Calculated properties

With PBEsol on rescaled r2SCAN geometries, we obtain for the Ag-Cl pair (Ag on Cu's site and Cl on Cu's site) in Cu [Fm-3m] (108-site supercell) (remark: not checked against measurements; only an order of magnitude, with no vibrational entropy) a log₁₀ K_pair at 100 °C (dilute-limit equilibrium ratio of pair concentration to the product of isolated-solute concentrations, all per host atom) of 2.3 and a log₁₀ K_pair at 400 °C (dilute-limit equilibrium ratio of pair concentration to the product of isolated-solute concentrations, all per host atom) of 1.9.